Q: What does PBEsol give for SrSi2-type BaSi₂ (001) (15.0 Å film)?
A: The surface energy γ is 0.85 J/m2.

Q: What does PBEsol give for the (110) surface of Y5PdIn4 [P4/mmm] (5.0 Å film)?
A: The surface energy γ is 1.01 J/m2.

Q: What does r²SCAN give for the (100) surface of UIr2Ge2 [P4/nmm] (8.3 Å film) (remark: not the ground state; doubtful: it includes the strain energy of another functional's geometry)?
A: The surface energy γ is 1.41 J/m2.

Task: estimate the PET-MAD-S 1.6 (machine-learned potential) result for the (11-20) surface of MgLaAu2Zn2 [P-3m1] (8.9 Å film).
Answer: surface energy γ 1.12 J/m2

Q: What does LDA give for Sr₃AsBi (100) [Pmmn] (9.6 Å film) (remark: doubtful: it includes the strain energy of another functional's geometry)?
A: The surface energy γ is 0.80 J/m2.

Q: What does HSE06 give for V₄C₂PS (112̄0) [P6̄m2] (4.6 Å film) (remark: doubtful: it includes the strain energy of another functional's geometry)?
A: The surface energy γ is 2.22 J/m2.

Q: What does HISS give for Ag₄Cu₃ (100) [I4mm] (5.6 Å film) (remark: doubtful: it includes the strain energy of another functional's geometry)?
A: The surface energy γ is 1.02 J/m2.

Task: estimate the r2SCAN+SOC result for CaZnAs (001) [C2/m] (12.7 Å film) (remark: doubtful: it includes the strain energy of another functional's geometry).
Answer: surface energy γ 0.49 J/m2

Task: estimate the r²SCAN result for YTlSSe (112̄0) [P6₃mc] (10.1 Å film).
Answer: surface energy γ 0.64 J/m2

Task: estimate the PBEsol result for MgLa₂P₂ (100) [P4/mbm] (11.5 Å film).
Answer: surface energy γ 1.56 J/m2

Task: estimate the PBEsol result for Sr₄Sb₂N (100) [I4/mmm] (12.6 Å film).
Answer: surface energy γ 0.65 J/m2

Task: estimate the HSEsol result for MnAuAg (100) [I4mm] (8.3 Å film) (remark: doubtful: it includes the strain energy of another functional's geometry).
Answer: surface energy γ 1.38 J/m2

Q: What does HSE06 give for the (100) surface of RbK2NbO4 [I-42m] (8.9 Å film) (remark: doubtful: it includes the strain energy of another functional's geometry)?
A: The surface energy γ is 0.48 J/m2.

Task: estimate the HSE06 result for the (001) surface of La2SnO [P4/nmm] (9.2 Å film) (remark: doubtful: it includes the strain energy of another functional's geometry).
Answer: surface energy γ 0.47 J/m2

Task: estimate the EAM (force field) result for Co₄Pt₃Ni (010) [Immm] (3.7 Å film).
Answer: surface energy γ 2.59 J/m2

Task: estimate the PBEsol result for LaCoN₃ (100) [P1̄] (4.0 Å film).
Answer: surface energy γ 0.59 J/m2

Q: What does MS-PBEl give for the (100) surface of Ta2Si [Pnma] (16.8 Å film) (remark: doubtful: it includes the strain energy of another functional's geometry)?
A: The surface energy γ is 3.30 J/m2.

Task: estimate the PBEsol result for CdZn₂STe₂ (100) [I4̄m2] (6.3 Å film).
Answer: surface energy γ 0.33 J/m2

Q: What does r²SCAN give for HfVO₄ (010) [P2/c] (5.1 Å film)?
A: The surface energy γ is 0.80 J/m2.

Q: What does PET-OMAD-S (machine-learned potential) give for ordered MgIn₀.₇₅Ga₀.₂₅ (110) [P4/mmm] (9.1 Å film)?
A: The surface energy γ is 0.61 J/m2.

Q: What does PBEsol give for the (0001) surface of Mg3Hf3Zr [P63/m] (9.9 Å film)?
A: The surface energy γ is 1.35 J/m2.

Task: estimate the HSE06 result for TiV₃ (100) [P4/nmm] (8.9 Å film) (remark: doubtful: it includes the strain energy of another functional's geometry).
Answer: surface energy γ 2.23 J/m2

Task: estimate the optB86b-vdW result for TiCu₂ (101̄0) [P6/mmm] (14.5 Å film) (remark: doubtful: it includes the strain energy of another functional's geometry).
Answer: surface energy γ 2.28 J/m2

Task: estimate the vdW-DF2 result for the (11-20) surface of ZnHfN2 [P3m1] (6.5 Å film) (remark: doubtful: it includes the strain energy of another functional's geometry).
Answer: surface energy γ 1.47 J/m2

Q: What does r²SCAN give for ordered Mg₀.₂Cd₀.₈Se₀.₄Te₀.₆ (010) [Cm] (4.5 Å film)?
A: The surface energy γ is 0.27 J/m2.

Task: estimate the r²SCAN result for MnPt₃Cu (010) [Cmcm] (9.2 Å film) (remark: not the ground state).
Answer: surface energy γ 1.74 J/m2

Q: What does vdW-DF3-opt1 give for Hf₆CuTe₂ (101̄0) [P6̄2m] (6.5 Å film) (remark: doubtful: it includes the strain energy of another functional's geometry)?
A: The surface energy γ is 1.46 J/m2.

Task: estimate the r²SCAN result for TiCu₈ (110) [I4/mmm] (10.9 Å film).
Answer: surface energy γ 1.56 J/m2

Q: What does r²SCAN give for Ba₃LaS₄ (010) [P2/c] (8.7 Å film)?
A: The surface energy γ is 0.70 J/m2.

Q: What does HSE06 give for AgCu (100) [P4/nmm] (8.5 Å film) (remark: doubtful: it includes the strain energy of another functional's geometry)?
A: The surface energy γ is 1.09 J/m2.

Q: What does MACE-MPA-0 (machine-learned potential) give for La₂Pd₄P₃ (100) [I4̄m2] (4.2 Å film)?
A: The surface energy γ is 1.20 J/m2.

Task: estimate the LDA result for YFe₂BSi (100) [I4mm] (7.4 Å film) (remark: doubtful: it includes the strain energy of another functional's geometry).
Answer: surface energy γ 2.49 J/m2